First-principles data

Compound & Case & Functional & Remark & Isotropic component of the ¹⁷O hyperfine tensor [MHz] & Principal ¹⁷O hyperfine coupling constant of smallest magnitude [MHz] & Principal ¹⁷O hyperfine coupling constant of intermediate magnitude [MHz] & ¹⁷O hyperfine tensor eigenvalue of greatest magnitude [MHz] \\
\hline
amorphous Ga2O3 & O atom (neighbours Ga at 1.86 Å (which has 4 O), Ga at 1.88 Å (4 O), Ga at 1.92 Å (2 O); 2.72 Å from the defect) at an O vacancy with one H 2.1 Å away (charge 0; as H on metal; the missing O was bonded to 2 Ga; the metals nearest to the vacant site are Ga at 1.2 Å, Ga at 2.2 Å, Ga at 3.2 Å, Ga at 3.5 Å and Ga at 3.5 Å) & r²SCAN & not checked against measurements; a learned potential made the glass; this form is never the stable one in HSE06 & -52.9 & -47.5 & -47.8 & -63.2 \\
amorphous oxide with a metal composition of In:Ga:Zn = 5:1:6 & O atom (neighbours Zn at 1.90 Å (which has 3 O), Zn at 2.00 Å (4 O), In at 2.05 Å (4 O); 2.77 Å from the defect) at an O vacancy with one H 2.7 Å away (charge 0; as H on metal; the missing O was bonded to 1 In and 3 Zn; the metals nearest to the vacant site are Zn at 1.9 Å, Zn at 2.0 Å, In at 2.2 Å, Zn at 2.2 Å and Zn at 3.1 Å) & LAK on r2SCAN geometries & not checked against measurements; a learned potential made the glass; it may ionize in a larger cell; this form is never the stable one in HSE06 & -58.3 & -53.8 & -54.5 & -66.7 \\
amorphous oxide with a metal composition of In:Ga:Zn = 1:1:4 & O atom (neighbours Ga at 1.85 Å (which has 4 O), Zn at 1.94 Å (4 O), In at 2.05 Å (2 O); 3.57 Å from the defect) at an O vacancy holding one H (charge 0; as H on metal; the missing O was bonded to 1 In and 2 Zn; nearest metals Zn at 1.8 Å, Zn at 1.9 Å, In at 2.5 Å, Zn at 2.8 Å and In at 3.0 Å) & LAK on r2SCAN geometries & not checked against measurements; a learned potential made the glass; this form is never the stable one in HSE06 & -45.8 & -27.6 & -27.8 & -82.1 \\
amorphous In-Ga-O with In:Ga = 1:1 & O atom (neighbours Ga at 1.90 Å (which has 3 O), In at 2.16 Å (6 O), In at 2.20 Å (5 O); 4.43 Å from the defect) at an O vacancy holding one H (charge 0; as H on metal; the missing O was bonded to 1 In and 2 Ga; nearest metals Ga at 1.8 Å, In at 2.1 Å, Ga at 2.8 Å, In at 3.5 Å and Ga at 3.7 Å) & LAK on r2SCAN geometries & not checked against measurements; a learned potential made the glass; it may ionize in a larger cell; this form is never the stable one in HSE06 & -63.8 & -52.1 & -52.3 & -87.0 \\
amorphous In-Ga-O with In:Ga = 1:2 & O atom (neighbours Ga at 1.84 Å (which has 3 O), Ga at 1.85 Å (4 O), In at 2.21 Å (6 O); 2.74 Å from the defect) at an O vacancy (charge +1; the missing O was bonded to 1 In and 2 Ga; nearest metals Ga at 1.6 Å, In at 1.8 Å, Ga at 2.6 Å, Ga at 3.3 Å and In at 3.4 Å) & r²SCAN & not checked against measurements; a learned potential made the glass; this form is never the stable one in HSE06 & -35.4 & -23.6 & -23.9 & -58.8 \\
amorphous oxide with a metal composition of In:Ga:Zn = 3:1:1 & O atom (neighbours Ga at 1.86 Å (which has 4 O), Ga at 1.91 Å (3 O), In at 2.07 Å (5 O); 2.64 Å from the defect) at an O vacancy with one H 2.4 Å away (charge 0; as H on metal; the missing O was bonded to 3 In and 1 Ga; the metals nearest to the vacant site are Ga at 1.6 Å, In at 2.3 Å, In at 2.5 Å, In at 3.6 Å and Ga at 3.8 Å) & r²SCAN & not checked against measurements; a learned potential made the glass; it may ionize in a larger cell; this form is never the stable one in HSE06 & -130 & -121 & -121 & -150 \\
amorphous In-Ga-Zn oxide (In:Ga:Zn = 1:4:1) & O atom (neighbours Zn at 1.86 Å (which has 4 O), Ga at 1.86 Å (5 O), Ga at 1.88 Å (3 O); 3.26 Å from the defect) at an O vacancy holding one H (charge 0; as H on metal; the missing O was bonded to 2 Ga and 1 Zn; nearest metals Ga at 1.8 Å, Ga at 1.9 Å, Zn at 2.1 Å, Zn at 3.5 Å and In at 3.7 Å) & LAK on r2SCAN geometries & not checked against measurements; a learned potential made the glass; it may ionize in a larger cell; this form is never the stable one in HSE06 & -76.1 & -65.6 & -66.0 & -96.7 \\
amorphous Ga-Zn oxide (Ga:Zn = 1:5) & O atom (neighbours Ga at 1.89 Å (which has 3 O), Zn at 2.01 Å (4 O), Zn at 2.03 Å (4 O), Zn at 2.03 Å (4 O); 3.18 Å from the defect) at an O vacancy holding one H (charge 0; as H on metal; the missing O was bonded to 2 Ga and 1 Zn; nearest metals Ga at 1.8 Å, Ga at 1.8 Å, Zn at 1.9 Å, Zn at 3.3 Å and Zn at 3.4 Å) & r²SCAN & not checked against measurements; a learned potential made the glass; it may ionize in a larger cell; this form is never the stable one in HSE06 & -48.3 & -37.6 & -38.1 & -69.3 \\
amorphous In-Ga-O with In:Ga = 1:5 & O atom (neighbours Ga at 1.85 Å (which has 5 O), Ga at 1.87 Å (5 O), Ga at 1.88 Å (3 O); 5.05 Å from the defect) at an O vacancy holding one H (charge 0; as H on metal; the missing O was bonded to 3 Ga; nearest metals Ga at 2.1 Å, Ga at 2.3 Å, Ga at 2.5 Å, Ga at 3.2 Å and In at 3.4 Å) & HSE06 on r2SCAN geometries & not checked against measurements; a learned potential made the glass; this form is never the stable one in HSE06 & -28.0 & -17.2 & -17.4 & -49.6 \\